Computed values

h-MgO (P63/mmc) was studied in r2SCAN, where its E_f equals -2.9 eV per atom. As measured, MgO (Fm-3m) has a formation enthalpy of -601.6 kJ/mol. Within r²SCAN+D4, orthorhombic W2O5Cl2 (Fmm2, No. 42) is found to have an E_f of -2.0 eV per atom. Within r²SCAN+rVV10, CsCl-type BaSe is found to have an E_f of -2.2 eV per atom. In experiments on BaSe (Fm-3m), the formation enthalpy is -89 kcal/mol (298.15 K). Within rev-vdW-DF2, TlBaOBr (P21/m) is found to have an E_f of -1.8 eV per atom. orthorhombic LaPd2Pb (Pmma, No. 51) was studied in r²SCAN+rVV10, where its E_f equals -0.8 eV per atom. Within r2SCAN, Heusler Co2HfSn (Fm-3m) is found to have an E_f of -0.4 eV per atom. Within r2SCAN, monoclinic MgRh3Te6 (Pc, No. 7) is found to have an E_f of -0.5 eV per atom. AlTeI (Pmmn) was studied in rev-vdW-DF2, where its E_f equals -0.4 eV per atom. Within r2SCAN, orthorhombic La3Ni4 (Immm, No. 71) is found to have an E_f of -0.3 eV per atom. orthorhombic Ba3Cu2Au2 (Immm, No. 71) was studied in PBE, where its E_f equals -0.4 eV per atom. Within r²SCAN+rVV10, orthorhombic Ag2PdO2 (Immm, No. 71) is found to have an E_f of -0.3 eV per atom. Within r2SCAN, orthorhombic CsIr2Si2 (Fddd, No. 70) is found to have an E_f of -0.4 eV per atom. monoclinic ordered Cs0.5Li0.5TlO2 (P2/m, No. 10) was studied in r2SCAN, where its E_f equals -1.1 eV per atom. Within r²SCAN+rVV10, tetragonal Zn4SiTe6 (P-42m, No. 111) is found to have an E_f of -0.4 eV per atom. Sc2O2Se (P-3m1) was studied in PBEsol, where its E_f equals -3.0 eV per atom. Within PBE, rhombohedral Lu2AsTe (R-3m, No. 166) is found to have an E_f of -1.3 eV per atom. cubic NdMg (Pm-3m, No. 221) was studied in r2SCAN, where its E_f equals -0.1 eV per atom. cubic IrZnSn (F-43m, No. 216) was studied in r2SCAN, where its E_f equals -0.2 eV per atom. KLiS (P4/nmm) was studied in r²SCAN+rVV10, where its E_f equals -1.4 eV per atom. hexagonal CsAc2Ag5Au (P-6m2, No. 187) was studied in r2SCAN, where its E_f equals -0.3 eV per atom. L10 VRh was studied in r2SCAN, where its E_f equals -0.4 eV per atom. Within r2SCAN, hexagonal GdIrSn (P-62m, No. 189) is found to have an E_f of -0.9 eV per atom. cubic Cu4TiTe4 (P-43m, No. 215) was studied in r²SCAN+rVV10, where its E_f equals -0.3 eV per atom. Within r2SCAN, ScHfNi2Pb2 (P-4m2) is found to have an E_f of -0.4 eV per atom.